[PET-OMat-S (machine-learned potential)] Ni3Cu(010) surface [C2/m], 7.4 Å thick: specific surface energy = 2.29 J/m2
[Stillinger-Weber (force field)] HgZn3SSe3(010) surface [Cm], 10.0 Å thick: specific surface energy = 0.86 J/m2
[SevenNet-l3i5 (machine-learned potential)] CsRbHCl(11-20) surface [R3m], 6.8 Å thick: specific surface energy = 0.22 J/m2
[DFT-PBEsol] ScIrO4(001) surface [P21/c], 10.5 Å thick: specific surface energy = 1.31 J/m2
[DFT-HSE06] Nb3Ni2 [I4/mmm], (110) surface, 9.0 Å film (remark: doubtful: it includes the strain energy of another functional's geometry): specific surface energy = 2.24 J/m2
[DFT-HSE06] WGe2(101) surface [I4/mmm], 15.3 Å thick (remark: doubtful: it includes the strain energy of another functional's geometry): specific surface energy = 1.72 J/m2
[PBEsol+D3(BJ)] Cu2InAlTe4(100) surface [I-4], 6.1 Å thick (remark: doubtful: it includes the strain energy of another functional's geometry): specific surface energy = 0.82 J/m2
[SevenNet-l3i5 (machine-learned potential)] Ag7In3(110) surface [C2/m], 8.1 Å thick: specific surface energy = 0.65 J/m2
[DFT-HSE06] ScBiSe3(010) surface [P21/m], 7.9 Å thick: specific surface energy = 0.45 J/m2
[N12] TiTaW2(110) surface [F-43m], 4.5 Å thick (remark: doubtful: it includes the strain energy of another functional's geometry): specific surface energy = 2.79 J/m2
[DFT-PBEsol] RbPtO6I(11-20) surface [P312], 10.4 Å thick: specific surface energy = 0.90 J/m2
[DFT-HSE06] InAl3P3As(010) surface [Cm], 7.9 Å thick: specific surface energy = 0.84 J/m2
[DFT-r2SCAN] Rh5Ni [P4/mmm], (110) surface, 5.7 Å film: specific surface energy = 2.57 J/m2
[DFT-r2SCAN] CoNi5Cu4(110) surface [P4/mmm], 3.5 Å thick: specific surface energy = 2.17 J/m2
[DFT (LDA)] InSb-IV [Cmcm], (110) surface, 8.7 Å film (remark: doubtful: it includes the strain energy of another functional's geometry): specific surface energy = 0.66 J/m2
[DFT (LDA)] Ni3Si4 [C2/m], (001) surface, 13.5 Å film (remark: doubtful: it includes the strain energy of another functional's geometry): specific surface energy = 1.83 J/m2